Computed values

We ran SOGGA11 on trigonal RhLi<sub>2</sub>O<sub>2</sub>F (space group P-3m1) and found that its effective mass of electrons is 1.54 m_e.

We ran mBJ on tetragonal CdNaPSe<sub>4</sub> (space group I-4) and found that its effective mass of electrons is 2.48 m_e.